Calculated properties

At the r2SCAN+rVV10 level, a cluster of 5 Re atoms on the bare AlN(10-10) surface (most stable isomer lying flat on the surface) shows a shortest Re-Re distance within the cluster of 2.16 Å, a shortest distance to a surface N atom of 1.95 Å, a net Bader charge on the cluster of -0.47 e, a net Hirshfeld spin moment on the cluster of 2.8 μB and an adhesion energy against the free cluster frozen in this shape (positive if bound) of 12.23 eV.
At the r2SCAN+rVV10 level, Re_4 cluster adsorbed on Ag(111) (most stable isomer lying flat on the surface) shows a shortest Re-Re distance within the cluster of 2.30 Å, a shortest distance to a surface Ag atom of 2.74 Å, a net Bader charge on the cluster of 0.36 e, a net Hirshfeld spin moment on the cluster of 2.5 μB and an adhesion energy against the free cluster frozen in this shape (positive if bound) of 7.24 eV.
At the r2SCAN+rVV10 level, Re_3 cluster on 1L-MoSe2 (most stable isomer lying flat on the surface) shows a shortest Re-Re distance within the cluster of 2.28 Å, a shortest distance to a surface Se atom of 2.48 Å, a net Bader charge on the cluster of 0.55 e, a net Hirshfeld spin moment on the cluster of 4.2 μB and an adhesion energy against the free cluster frozen in this shape (positive if bound) of 2.94 eV.